Computed values

tetragonal diplatinum silicide (100) on a tetragonal tin(IV) fluoride (001) substrate / r2SCAN+rVV10 with HSE06 band edges (remark: this method failed a lab check: a barrier's change between two metals on one substrate) / electron barrier: 0.05 eV / hole barrier: 5.50 eV
cubic SrHg (110) on a cubic Ca$_3$PN (110) substrate / r2SCAN+rVV10 with HSE06 band edges (remark: this method failed a lab check: a barrier's change between two metals on one substrate) / electron barrier: 0.56 eV / hole barrier: 1.06 eV